Calculated properties

1. IrAl5 (I4/mcm): DFT (r2SCAN) real part ε1 of the complex permittivity for 633 nm light 13, ε2 at 633 nm 25
2. CuNi2Br6 (P-1): hybrid DFT (HSE06) calculated min. direct gap 1.93 eV
3. Th3AmO8 (R-3m): DFT (r2SCAN) Am-projected spin moment magnitude from a calculation with spin-orbit coupling 4.47 μB
4. C2H9Cl2NNiO4 (P2_1): r²SCAN+U+rVV10 energy separation between the spin-up and spin-down valence band maxima 0.37 eV, spin splitting between the conduction band edges 1.36 eV
5. Y2CS (P6_3/mmc): r²SCAN shifted to the HSE06 gap RI at 589 nm (polarization ⊥ c) 3.05, refractive index along the c axis at 589 nm 3.44
6. Ca4N2S (Cmcm): DFT (r2SCAN) hole effective mass along a 0.60 m0, m*h,b 4.1 m0, hole effective mass along [001] 5.8 m0
7. CaTi4Ir5 (P4/mmm): DFT (r2SCAN) imaginary part of the interband dielectric function at 0.5 eV 83, imaginary part of the interband dielectric function at 0.75 eV 36, imaginary part of the interband dielectric function at 1 eV 26, imaginary part of the interband dielectric function at 1.25 eV 21, imaginary part of the interband dielectric function at 1.5 eV 20, imaginary part of the interband dielectric function at 2 eV 28
8. Ti3Fe4Ga (P4/mmm): DFT (r2SCAN) on-site magnetic moment m_Ga -0.09 μB